Computed values

Within r²SCAN, of the electrons alone, at long wavelengths, AgScS2 (P6_3mc) is found to have a birefringence of 0.037 and an index of refraction of 2.917. Sc2SCl2 (P-3m1) (wavelength: 633, thickness: 10) was studied in PBEsol, where its lowest plasma energy ħω_p over all polarisations equals 0.22 eV, its transparency bandwidth above the lowest plasmon energy equals 1.06 eV, its reflectivity R(λ = 633 nm) equals 45 %, its plasmonic FOM (−Re ε/Im ε) at 633 nm equals 0.00, its L* value equals 72 and its color coordinate a* equals 2.